{"formula": "Co6CrMn2Ge3", "sg": "No. 12", "xc": "N12", "remark": "doubtful: it includes the strain energy of another functional's geometry", "mixing energy relative to MnCo2Ge and CrCo2Ge in the P4/mmm structure [meV atom⁻¹]": 3.359}